First-principles data

Crystal & Space group & Case & Theory & v$_{median}$ of heat carriers along the axis of smallest κ [km/s] & κ-weighted median phonon lifetime for transport along the least conductive direction [ps] \\
\hline
olivine-type Mg2SiS4 & Pnma & at 300 K & DFT-r2SCAN & 2.4 & 10 \\